amorphous multicomponent oxide with In, Ga and Zn cations in a mole ratio of 3:1:2, In atom (bonded to 6 O; 3.36 Å from the defect) at an O vacancy holding two H (charge 0; as two H on metals; the missing O was bonded to 1 In and 2 Zn; nearest metals Zn at 2.0 Å, In at 2.0 Å, Zn at 2.3 Å, In at 3.2 Å and Ga at 3.5 Å) by r²SCAN (remark: such values missed their lab check, which had only other elements; a learned potential made the glass) → ¹¹⁵In C_Q -110 MHz, quadrupolar asymmetry 0.67